Computed values

substitutional Hf on the Ru site in amorphous Ru₅₀Zr₅₀, unweighted average over sites by PBEsol on r2SCAN geometries (remark: not checked against measurements; a learned potential made the glass; some hops differ from the host atom's; sites were chosen for an easy hop of the host's atom) → attractive interaction energy with a neighbouring Ru vacancy (negative if repulsive) -0.35 eV
substitutional B on the Ru site in amorphous Ru₅₀Ti₅₀, unweighted average over sites by PBEsol on r2SCAN geometries (remark: not checked against measurements; a learned potential made the glass; only 1 site gave a value; sites were chosen for an easy hop of the host's atom) → attractive interaction energy with a neighbouring Ru vacancy (negative if repulsive) -0.27 eV, E_m (hop into adjacent Ru vacancy) 0.64 eV
substitutional Sb on the Ru site in amorphous Ru₅₀Zr₅₀, unweighted average over sites by PBEsol on r2SCAN geometries (remark: not checked against measurements; a learned potential made the glass; some hops differ from the host atom's; sites were chosen for an easy hop of the host's atom) → attractive interaction energy with a neighbouring Ru vacancy (negative if repulsive) 0.13 eV
Mg on Ru's site in amorphous Ru72B28, mean over sites by r²SCAN (remark: not checked against measurements; a learned potential made the glass; some hops differ from the host atom's; only 1 site gave a value; sites were chosen for an easy hop of the host's atom) → attractive interaction energy with a neighbouring Ru vacancy (negative if repulsive) 0.20 eV